First-principles data

tetragonal Ca2GaPt4Zn3 (P-4m2), Ga_Pt[0] (site 1 of 3), simulation box of 30 atoms by N12 => density of states within about 0.4 eV of the Fermi level 0.386 states/eV per atom
trigonal CMo2N3Ti2 (P3m1), Sn_Ti (next to 3 C and 3 N), 1/8 substitution by v2-sregTM (remark: doubtful: the cells may differ in a second way, such as a distortion that only some of them made, so their differences needn't come from the stated change) => density of states within about 0.4 eV of the Fermi level 0.416 states/eV per atom, spin polarisation near the Fermi level 1.84 %, net spin moment of the cell 1.045 μB
tetragonal AgPdZr (P4/nmm), Nb_Zr, 1/8 substitution by r²SCAN => lattice constant a 3.385 Å, lattice constant c 9.445 Å, mean distance from the doped site to its 14 nearest neighbours 3.083 Å, change in volume per atom -1.045 %
tetragonal ordered Hf0.875Ti0.125C (P4/mmm), v_C[0] (site 2 of 4), simulation box of 32 atoms by AM05 => density of states within about 0.4 eV of the Fermi level 0.190 states/eV per atom
trigonal In3N2P (P3m1), v_P[0] (site 1 of 2), pure-element reservoirs, 36-atom supercell by HSE (remark: doubtful: it includes the strain energy of another functional's geometry) => formation energy 0.40 eV
monoclinic Ag2CuIr3Ni (Cm) by BLYP (remark: doubtful: it includes the strain energy of another functional's geometry) => energy of mixing from NiAg2Cu4 and NiAg2Ir4 in the Cm structure 18.69 meV/atom
monoclinic PdTa2Te6 (C2/m) by r²SCAN+rVV10 => formation energy -0.39 eV per atom
Hf4AlC2Sb (P-6m2), Ge substituting for Sb, 1 in 4 by r²SCAN => density of states within about 0.4 eV of the Fermi level 0.341 states/eV per atom
orthorhombic Ag14AuBi (Amm2), O_i[0], simulation box of 32 atoms by GGA-PBEsol => density of states within about 0.4 eV of the Fermi level 0.292 states/eV per atom
tetragonal CuPd2Zr (I4/mmm), (100) surface, d_slab = 5.9 Å by PET-MAD-S 1.6 (machine-learned potential) => surface energy 2.04 J/m²
ordered Hf0.5Zr0.5Ag, (110) film, ca. 7 Å thick, outermost zirconium exchanged for titanium by HSE (remark: doubtful) => work function 3.88 eV
NiAs-type AlP (P63/mmc), (11-20) surface, 7.2 Å film by HSE => electron affinity 5.93 eV